DFT results

AsCuO4 [#82], Zn replacing Cu (Zn_Cu), on 1 of 4 sublattice sites by DFT (r2SCAN) => substitution energy E_sub -0.90 eV
L12 MnNi3 [Pm-3m], Pd substituting for Mn, 1 in 8 by DFT (r2SCAN) (remark: doubtful) => substitution energy E_sub 1.42 eV
K2PbTe4Zr [#10], Ti replacing Zr (Ti_Zr), on 1 of 4 sublattice sites by DFT (r2SCAN) => substitution energy E_sub 1.22 eV
lithium niobate-type MgO3Ti, Ge replacing Mg (Ge_Mg), on 1 of 8 sublattice sites by hybrid DFT (HSE06) => substitution energy E_sub 5.19 eV
CaPtIn5 [P4/mmm], Co substituting for Pt, 1 in 4 by DFT (PBEsol) => substitution energy E_sub 1.42 eV
Mo5Si3 [#15], Ga replacing Si (Ga_Si) (next to 8 Mo and 2 Si), on 1 of 12 sublattice sites by OFR2 (remark: doubtful: it includes the strain energy of another functional's geometry) => substitution energy E_sub 0.64 eV
Ba4Pd3 [I-43d], Li substituting for Pd, 1 in 12 by PET-OMat-S (machine-learned potential) => substitution energy E_sub 1.43 eV
Ag2Al2Zn3 [#12], Ga replacing Al (Ga_Al), on 1 of 8 sublattice sites by DFT (r2SCAN) => substitution energy E_sub 0.08 eV
SeV [#63], Co replacing vanadium (Co_V), on 1 of 16 sublattice sites by mBEEF (remark: doubtful: it includes the strain energy of another functional's geometry) => substitution energy E_sub 1.73 eV
MgO2 [#205], Bi replacing Mg (Bi_Mg), on 1 of 16 sublattice sites by DFT (LDA) => substitution energy E_sub 5.33 eV
wurtzite InN [#186], Ag replacing In (Ag_In), on 1 of 18 sublattice sites by DFT (r2SCAN) => substitution energy E_sub 4.57 eV
In2RuY6 [#157], Cd replacing In (Cd_In), on 1 of 6 sublattice sites by DFT (r2SCAN) => substitution energy E_sub 0.74 eV
La6GeAs3S2 [P-1], P substituting for As (site 2 of 2), 1 in 9 by DFT (PBEsol) => substitution energy E_sub -0.09 eV
Ti3AuH3 [Pm-3n], W substituting for Ti, 1 in 12 by hybrid DFT (HSE06) (remark: doubtful: it includes the strain energy of another functional's geometry) => substitution energy E_sub 1.73 eV
infinite-layer CuO2Sr, Sc replacing Sr (Sc_Sr), on 1 of 8 sublattice sites by r²SCAN+SOC (remark: doubtful) => substitution energy E_sub -1.62 eV
CoAgAl3 [P3m1], Sn substituting for Al (8-fold site), 1 in 18 by DFT (r2SCAN) => substitution energy E_sub 0.58 eV
Bi3InSe6 [#8], Ti replacing Bi (Ti_Bi) (site 2 of 3), on 1 of 9 sublattice sites by rVV10 => substitution energy E_sub -1.21 eV
MoRu2Ti3 [#123], Au replacing Ru (Au_Ru), on 1 of 8 sublattice sites by PET-OMat-S (machine-learned potential) => substitution energy E_sub 0.75 eV
GeO8TiZr2 [#3], Sb replacing Ge (Sb_Ge), on 1 of 4 sublattice sites by WC (remark: doubtful: it includes the strain energy of another functional's geometry) => substitution energy E_sub 1.84 eV
ordered BiSbS0.5Te2.5 [#2], Hf replacing Sb (Hf_Sb), on 1 of 6 sublattice sites by r²SCAN-L (remark: doubtful: it includes the strain energy of another functional's geometry) => substitution energy E_sub -2.58 eV
Al7P3As4 [R3m], Ge substituting for Al (site 2 of 7), 1 in 21 by PET-OMat-S (machine-learned potential) => substitution energy E_sub 1.62 eV
InS3Sc [#9], P replacing S (P_S) (next to 2 In and 1 Sc), on 1 of 18 sublattice sites by rVV10 => substitution energy E_sub 2.34 eV
YAg2Al [Fm-3m], Au substituting for Ag, 1 in 32 by PET-OMat-S (machine-learned potential) => substitution energy E_sub -0.85 eV
BiRu2AlO6 [R3], In substituting for Al, 1 in 4 by DFT (LDA) (remark: doubtful: it includes the strain energy of another functional's geometry) => substitution energy E_sub 3.81 eV